Simulation summary

## Mg2CdCl6 (space group C2/m)
HSE06 results
calculated single-layer band gap: 5.99 eV